According to rVV10, GeSb₂S₄ (R3m) has a volume of 24.3 Å3/atom.